Calculated properties

At the SCAN0 level, AgCuMgSiSe4 (space group I-4) shows a computed bandgap of 2.71 eV.

At the LDA (VWN) level, Ti2Ni (space group I4/mcm) shows a computed bandgap of 0.00 eV.

According to HSE06, Ba6Bi3N2 (space group I4/mmm) (+1% uniaxial strain along [110]) (remark: doubtful: it relaxed to a cell whose proportions differ from the given one's by over 8%) has a computed bandgap of 0.00 eV.

At the r2SCAN level, La3Ni2S6 (space group I4/mmm) (-1.2% biaxial strain in the (001) plane) shows a computed bandgap of 0.00 eV.

At the LDA level, monoclinic BaBiO3 (space group C2/m) (+4.5% uniaxial strain along [001], other dimensions held) (remark: doubtful: the gap is so narrow that the bands may be crossed or inverted) shows a computed bandgap of 0.09 eV.

According to r2SCAN, Rh7Au2 (space group P-31m) has a computed bandgap of 0.00 eV.

According to vdW-DF2, HfWSi2C4 (space group P3m1) (P3m1 order with 40% unlike pairs) has a computed bandgap of 0.00 eV.

According to HSE12s, W4PdGaS8 (space group F-43m) has a computed bandgap of 0.00 eV.

At the r2SCAN+rVV10 level, NbS2 (space group R-3m) (-1% uniaxial strain along [11-20]) shows a computed bandgap of 0.00 eV. In the lab, unstrained NbS2 (2H, P63/mmc) shows a band gap of 0 eV (a metal, no gap).

At the evGW@r2SCAN level, Li3NbO8 (space group I-42m) shows a computed bandgap of 6.87 eV.

According to HSE06+D3(BJ), 3R-Lu2CCl2 (+2% uniaxial strain along [1-100]) has a computed bandgap of 1.71 eV.

At the r2SCAN level, Mg2CuGaSe4 (space group C2) shows a computed bandgap of 1.46 eV.

According to HSE06, Cs3Rb2CuBiSb (space group R3m) (at 6 GPa) has a computed bandgap of 1.68 eV.

According to HSE06, VNiGa (space group P63/mmc) has a computed bandgap of 0.00 eV.

At the HSE06 level, Ga2Al2B3As7 (space group R3m) (+3% biaxial strain in the (0001) plane) shows a computed bandgap of 0.76 eV.

According to HSEsol, hübnerite (MnWO4) has a computed bandgap of 2.56 eV.